DFT results

Al4 Ga1 P1 Sb4 (R3m), +3% biaxial strain in the (0001) plane, other dimensions held
functional: r2SCAN
ΔE vs. the undeformed cell: 21.05 meV per atom
average in-plane stress (tensile positive): 3.828 GPa

Pd3 V1 (Pm-3m), +0.8% biaxial strain in the (111) plane
functional: MEAM (force field)
remark: not the ground state
ΔE vs. the undeformed cell: 1.957 meV per atom
average in-plane stress (tensile positive): 2.638 GPa

Al1 B1 N2 (P3m1), -1% biaxial strain in the (0001) plane
functional: LDA
ΔE vs. the undeformed cell: 3.013 meV per atom
average in-plane stress (tensile positive): -6.170 GPa

2H delafossite AgAlO2, +1.5% biaxial strain in the (11-20) plane, other dimensions held
functional: r2SCAN
ΔE vs. the undeformed cell: 7.070 meV per atom
average in-plane stress (tensile positive): 6.587 GPa